Within HSE06@PBE, ordered SnS$_{1.5}$Se$_{0.5}$ (space group C2/m) is found to have a calculated minimum direct energy gap of 1.810 eV.
Within HSE06@PBE, a freestanding sheet of ordered In$_{0.5}$Ga$_{0.5}$Se (space group P$\bar{3}$m1) (layer count 1) is found to have a calculated minimum direct energy gap of 2.428 eV.
MgCdZnTe3 (space group P3m1) was studied in HSE06@PBE, where its calculated minimum direct energy gap equals 1.614 eV.
Pb$_3$Se$_2$Te (space group C2/c) was studied in HSE06, where its calculated minimum direct energy gap equals 0.978 eV.
Within HSEsol, a sheet of GeSb2Se2Te2 (space group R3m) (2 layers) is found to have a calculated minimum direct energy gap of 0.293 eV.
A sheet of SnGeS4 (space group I41/a) (3 layers) was studied in LDA, where its calculated minimum direct energy gap equals 1.196 eV.
HfNiSi (space group F-43m) was studied in PBE, where its calculated minimum direct energy gap equals 1.120 eV.
Within optB88-vdW, the (100) facet of CsScF4 (space group I-4m2) (film 8.1 angstroms in thickness) is found to have a calculated minimum direct energy gap of 6.327 eV.
A freestanding sheet of HgCd$_3$Cl$_5$Br$_3$ (space group Cm) (2 monolayers) was studied in HSE06@PBE, where its calculated minimum direct energy gap equals 3.709 eV.
Within HSE06, the (001) surface of YInN2 (space group I41/amd) (11.6 Å film) (remark: doubtful: the step to a band edge, which was taken from another method's bands, may not hold here) is found to have a calculated minimum direct energy gap of 1.161 eV.
a (100)-oriented Na$_3$HF$_2$ surface (space group C2/m) (d$_{slab}$ = 5.0 Å) was studied in PBEsol, where its calculated minimum direct energy gap equals 3.421 eV.
A freestanding sheet of beta-CdH$_2$O$_2$ (3 monolayers) was studied in optB88-vdW, where its calculated minimum direct energy gap equals 1.949 eV.
Within HSE06@PBE, a (110)-oriented ordered Sn$_{0.5}$Ge$_{0.5}$O$_2$ surface (space group I4$_1$md) (d$_{slab}$ = 4.6 Å) is found to have a calculated minimum direct energy gap of 3.728 eV.
Within SCAN, a (11$\bar{2}$0)-oriented ordered Cs$_{0.5}$K$_{0.5}$Br surface (space group R$\bar{3}$m) (d$_{slab}$ = 9.9 Å) is found to have a calculated minimum direct energy gap of 4.441 eV.
Within r2SCAN, a (101)-oriented Bi$_2$O$_2$Te surface (space group I4/mmm) (d$_{slab}$ = 3.8 Å) is found to have a calculated minimum direct energy gap of 1.588 eV.
Zr$_3$S$_4$Se$_2$ (space group C2/m) was studied in PBE+D3(BJ), where its calculated minimum direct energy gap equals 0.743 eV.